DFT results

low-density a-InGaZnO4 (ρ = 5.53 g/cm³), H that isn't a hydroxyl's at an O vacancy holding one H (charge 0; with one electron trapped on metals) by r²SCAN (remark: not checked against measurements; a learned potential made the glass; such forms are almost never the stable ones; some sites may ionize in a larger cell) → ¹H hyperfine Fermi contact term (16-site average) 54 MHz, minimum isotropic ¹H hyperfine coupling constant over 16 sites 5 MHz, maximum isotropic ¹H hyperfine coupling constant over 16 sites 205 MHz, 1σ scatter of the ¹H Fermi contact coupling over 16 sites 50 MHz, isotropic ¹H hyperfine coupling (mean over the 3 sites where it's bonded to 1 Ga) 17 MHz, isotropic ¹H hyperfine coupling (mean over the 5 sites where it's bonded to 1 In and 1 Ga) 36 MHz